Computed values

- Ni2Se3Zn in P-3m1: r2SCAN meta-GGA reflectance at a wavelength of 450 nm 53 %, reflectance at a wavelength of 550 nm 54 %, reflectance at a wavelength of 633 nm 56 %, reflectance at a wavelength of 650 nm 55 %
- Mg5Rh3 in I4/mmm: r2SCAN meta-GGA reflectance at a wavelength of 450 nm 52 %, reflectance at a wavelength of 550 nm 59 %, reflectance at a wavelength of 633 nm 65 %, reflectance at a wavelength of 650 nm 66 %
- BaAuZn in P63/mmc: r2SCAN meta-GGA reflectance at a wavelength of 450 nm 55 %, reflectance at a wavelength of 550 nm 60 %, reflectance at a wavelength of 633 nm 58 %, reflectance at a wavelength of 650 nm 57 %
- Y2Pt4Ge3Si in P-4m2: r2SCAN meta-GGA reflectance at a wavelength of 450 nm 38 %, reflectance at a wavelength of 550 nm 48 %, reflectance at a wavelength of 633 nm 48 %, reflectance at a wavelength of 650 nm 49 %
- PaBe13 in Fm-3c: r2SCAN meta-GGA reflectance at a wavelength of 450 nm 53 %, reflectance at a wavelength of 550 nm 52 %, reflectance at a wavelength of 633 nm 50 %, reflectance at a wavelength of 650 nm 50 %
- BaNb3S6 in P6_3/mcm: r2SCAN meta-GGA reflectance at a wavelength of 450 nm 36 %, reflectance at a wavelength of 550 nm 34 %, reflectance at a wavelength of 633 nm 31 %, reflectance at a wavelength of 650 nm 31 %
- In2La8Pt in C2/m: r2SCAN meta-GGA reflectance at a wavelength of 450 nm 63 %, reflectance at a wavelength of 550 nm 62 %, reflectance at a wavelength of 633 nm 63 %, reflectance at a wavelength of 650 nm 63 %
- Ag2InS4Zn in I-4: r2SCAN meta-GGA reflectance at a wavelength of 450 nm 17 %, reflectance at a wavelength of 550 nm 12 %, reflectance at a wavelength of 633 nm 10 %, reflectance at a wavelength of 650 nm 9 %